amorphous gallium zinc oxide with an atomic Ga:Zn ratio of 1:5, Zn atom (bonded to 4 O; 2.53 Å from the defect) at an O vacancy (charge +2; the missing O was bonded to 4 Zn; nearest metals Zn at 1.6 Å, Zn at 1.9 Å, Zn at 2.2 Å, Zn at 2.5 Å and Zn at 3.1 Å)
functional: HSE06 on r²SCAN geometries
remark: such values missed their lab check; a learned potential made the glass; includes a lasting rearrangement of the glass
C_Q (e²qQ/h) of ⁶⁷Zn: 21.9 MHz

amorphous gallium zinc oxide with an atomic Ga:Zn ratio of 1:2, Zn atom (with a share of the trapped electrons; neighbours O at 2.01, 2.04 and 2.08 Å; nearest metal Zn at 2.50 Å; 1.87 Å from the defect) at an O vacancy with one H 3.9 Å away (charge -1; as H on metal; the missing O was bonded to 4 Zn; the metals nearest to the vacant site are Zn at 1.6 Å, Zn at 1.8 Å, Zn at 1.9 Å, Zn at 2.1 Å and Zn at 2.9 Å)
functional: LAK on r²SCAN geometries
remark: such values missed their lab check; a learned potential made the glass; it may ionize in a larger cell; metals trap two of the electrons, and in HSE06 such forms are almost never as stable as charge +1
C_Q (e²qQ/h) of ⁶⁷Zn: -17.2 MHz
EFG tensor asymmetry: 0.88

amorphous In-Ga-Zn-O (In:Ga:Zn = 2:1:3), Zn atom (bonded to 4 O; 3.09 Å from the defect) at two interstitial H from a split H2 (charge 0; as one H on metal and a hydroxyl; the metals nearest to either H are Zn at 1.7 Å, Zn at 1.8 Å, Zn at 2.2 Å, In at 2.6 Å and In at 2.8 Å)
functional: r²SCAN
remark: such values missed their lab check; a learned potential made the glass
C_Q (e²qQ/h) of ⁶⁷Zn: -19.5 MHz
EFG tensor asymmetry: 0.86

amorphous indium zinc oxide with an atomic In:Zn ratio of 1:5, Zn atom (bonded to 4 O at 1.94 to 2.04 Å) (the higher in coupling of 2 such), quenched structure 3, no defects
functional: r²SCAN with semicore states
remark: such values missed their lab check; a learned potential made the glass
C_Q (e²qQ/h) of ⁶⁷Zn: 25.1 MHz

amorphous indium zinc oxide with an atomic In:Zn ratio of 1:2, Zn atom (bonded to 4 O; 2.49 Å from the defect) at an O vacancy (charge +2; the missing O was bonded to 4 Zn; nearest metals Zn at 2.0 Å, Zn at 2.1 Å, Zn at 2.3 Å, Zn at 2.5 Å and Zn at 3.5 Å)
functional: r²SCAN
remark: such values missed their lab check; a learned potential made the glass; includes a lasting rearrangement of the glass; the sign means little, as η is near 1
C_Q (e²qQ/h) of ⁶⁷Zn: -21.2 MHz
EFG tensor asymmetry: 0.90